First-principles data

## PdTl2Br6 [Fm-3m]
DFT-PBEsol results
remark: doubtful: the gap is so narrow that the bands may be inverted
hole mass (harmonic mean over directions): 1.031 m_e

## cubic Zn3SnS4 [P-43m]
r2SCAN+rVV10 results
hole mass (harmonic mean over directions): 0.793 m_e

## monoclinic Zn2MgRb2Se4 [C2/m]
DFT (r2SCAN) results
remark: doubtful
hole mass (harmonic mean over directions): 1.227 m_e

## tetragonal AlGaBaTe4 [P4/nbm]
BEEF-vdW results
hole mass (harmonic mean over directions): 0.690 m_e

## MgCdZn2Se4 [Cm]
DFT-PBEsol results
hole mass (harmonic mean over directions): 0.263 m_e
shear modulus (Hill average): 20.46 GPa
Young's modulus (Hill average): 54.77 GPa
Poisson's ratio (Hill average): 0.339
longitudinal speed of sound in a polycrystal: 4.129 km/s

## K4CuAgSbBi [Cm]
DFT-PBEsol results
hole mass (harmonic mean over directions): 1.317 m_e
shear modulus (Hill average): 8.88 GPa
Young's modulus (Hill average): 22.97 GPa
highest zone-centre vibration of the computed cell: 224.4 cm⁻¹
energy of mixing from K4Cu2SbBi and K4Ag2SbBi in the Amm2 structure: 1.736 meV/atom
Poisson's ratio (Hill average): 0.293

## tetragonal Lu2Ba3O6 [I4/mmm]
r2SCAN+rVV10 results
hole mass (harmonic mean over directions): 1.816 m_e

## Sn2PtS6 [R-3]
rev-vdW-DF2 results
hole mass (harmonic mean over directions): 0.519 m_e

## tetragonal AuAgCs2Cl2Br4 [I4/mmm]
DFT-PBEsol results
hole mass (harmonic mean over directions): 0.257 m_e
shear modulus (Hill average): 6.96 GPa
Young's modulus (Hill average): 18.42 GPa
elastic constant C11: 31.67 GPa
elastic constant C12: 22.97 GPa

## cubic WU3N8 [Pm-3m]
WC results
hole mass (harmonic mean over directions): 1.468 m_e

## tetragonal SnZr2HfO8 [P-42m]
hybrid DFT (HSE06) results
remark: doubtful
hole mass (harmonic mean over directions): 1.946 m_e

## SnSiGe2Se8 [C2]
DFT (LDA) results
hole mass (harmonic mean over directions): 0.519 m_e

## tetragonal AgLi2AsS4 [I-42m]
vdW-DF-C09 results
hole mass (harmonic mean over directions): 1.309 m_e

## HgMg3Te4 [Pmm2]
DFT-PBEsol results
hole mass (harmonic mean over directions): 0.536 m_e
shear modulus (Hill average): 12.09 GPa
Young's modulus (Hill average): 32.77 GPa
highest zone-centre vibration of the computed cell: 271.8 cm⁻¹
Poisson's ratio (Hill average): 0.355
longitudinal speed of sound in a polycrystal: 3.333 km/s

## SrHN [I4mm]
HISS results
remark: doubtful
hole mass (harmonic mean over directions): 0.878 m_e

## Hf2Zr2S7Se [Cm]
rev-vdW-DF2 results
hole mass (harmonic mean over directions): 0.433 m_e

## tetragonal CuYOSe [P4/nmm]
mBEEF results
hole mass (harmonic mean over directions): 0.718 m_e

## Cd2V2O7 [C2/m]
MVS results
hole mass (harmonic mean over directions): 2.126 m_e

## trigonal Ag2Y2Te3Se [P-3m1]
DFT-PBEsol results
remark: doubtful: the gap is so narrow that the bands may be inverted
hole mass (harmonic mean over directions): 0.179 m_e

## orthorhombic Li4K2SbAs [Pmm2]
TASK results
remark: doubtful
hole mass (harmonic mean over directions): 0.525 m_e

## Zr3S2Se4 [C2/m], sheet, 2 layers
rVV10 results
hole mass (harmonic mean over directions): 0.195 m_e

## K2Ir2Te3Se [Cm]
DFT-PBEsol results
hole mass (harmonic mean over directions): 0.978 m_e
energy of mixing from KIrTe2 and KIrSe2 in the R-3m structure: 17.43 meV/atom

## Cs2KInF4 [Cm]
DFT-PBEsol results
hole mass (harmonic mean over directions): 2.273 m_e
shear modulus (Hill average): 6.36 GPa
Young's modulus (Hill average): 17.11 GPa
highest zone-centre vibration of the computed cell: 287.7 cm⁻¹
energy of mixing from Cs3InF4 and K3InF4 in the R3m structure: 22.24 meV/atom
Poisson's ratio (Hill average): 0.345

## Cs2CaI4 [I4/mmm]
optPBE-vdW results
hole mass (harmonic mean over directions): 1.797 m_e